Computed values

At the DFT-HSE06 level, rhombohedral Nb3WO6 [R3] shows a calculated band gap of 0.0 eV. According to vdW-DF3-opt1, cubic TiMnIrGe [F-43m] (remark: doubtful: the gap is so narrow that the bands may be crossed or inverted) has a calculated band gap of 0.1 eV. At the DFT-PBEsol level, NbWCN [Pm] (-1% biaxial strain in the (001) plane) shows a calculated band gap of 0.0 eV. According to vdW-DF-cx, HgTlN3O6 [R3] has a calculated band gap of 1.5 eV. At the PBEsol+SOC level, Ta2Sn2S7Se [P3m1] shows a calculated band gap of 0.0 eV. According to PBE0, tetragonal In5P4Sb [I-4m2] (uniaxially strained by -1.5% along [001]) has a calculated band gap of 1.4 eV. When unstrained SiC (4H, P63mc) is measured, the band gap is 3.2 eV (298 K). At the DD-RSH-CAM level, 36H-carborundum (applied [0001]–[11-20] shear of +6.75%) shows a calculated band gap of 2.4 eV. Experimentally, MnTe (zincblende, F-43m) has a band gap of 3.2 eV (film, metastable, MBE-grown). According to MS-PBEl, zinc-blende manganese(II) telluride (-0.75% biaxial strain parallel to (111)) (remark: doubtful: the gap is so narrow that the bands may be crossed or inverted) has a calculated band gap of 0.1 eV. Measurements on Pu (γ, orthorhombic, Fddd) find a band gap of 0 eV (metallic, no gap). According to PBEsol+SOC, cubic plutonium (Pu) [Fm-3m] (remark: not the ground state) has a calculated band gap of 0.0 eV. At the DFT (LDA) level, TaPt3Se8 [C2/m] (-1.6% uniaxial strain along [001]) shows a calculated band gap of 0.0 eV. At the GW (G₀W₀@PBEsol) level, C6H2Cl2N2O [P212121] shows a calculated band gap of 4.3 eV. According to DFT-HSE06, monoclinic KIBr [Cm] has a calculated band gap of 1.8 eV. At the DFT-HSE06 level, monoclinic Nb8Co4SnSb3 [Cm] (-3.6% biaxial strain parallel to (100)) shows a calculated band gap of 0.0 eV. According to DFT-PBEsol, monoclinic Pt4AgPdGe2 [Cm] has a calculated band gap of 0.0 eV. In the lab, unstrained Ar (fcc, Fm-3m) shows a band gap of 14.2 eV. At the SCAN+rVV10 level, face-centered cubic argon (-0.8% biaxial strain parallel to (111)) shows a calculated band gap of 9.6 eV. At the DD-r2SCANH level, monoclinic C5H8S3 [C2/c] shows a calculated band gap of 4.9 eV. As measured, unstrained PtAl2 (Fm-3m) has a band gap of 0 eV (a metal, no gap). According to DFT (LDA), CaF2-type platinum dialuminide (uniaxially strained by +1% along [111]) has a calculated band gap of 0.0 eV. According to HSE06+D3, monoclinic POF [P21] (uniaxially strained by +3.6% along [001]) (remark: doubtful: the cell may not be fully relaxed) has a calculated band gap of 5.4 eV. At the DFT-HSE06 level, Na4Y2ScInS8 [C2/m] shows a calculated band gap of 2.2 eV. According to HISS, monoclinic C16H8Br8GaS4Se8 [C2/c] (uniaxially strained by +0.5% along [001]) has a calculated band gap of 0.0 eV. At the DFT-r2SCAN level, orthorhombic Ba3Ga2Ge2 [Immm] (+2.4% biaxial strain parallel to (001)) shows a calculated band gap of 0.0 eV. According to DFT (LDA), monoclinic In6NSb2PAs2 [Cm] (+2.4% biaxial strain parallel to (001)) has a calculated band gap of 0.0 eV. At the GW (G₀W₀@r2SCAN) level, monoclinic AgZnPS2O2 [C2] shows a calculated band gap of 3.6 eV. At the HSE06@PBE level, trigonal Mo2SSe3 [P3m1] (-1.5% biaxial strain parallel to (0001)) shows a calculated band gap of 1.3 eV.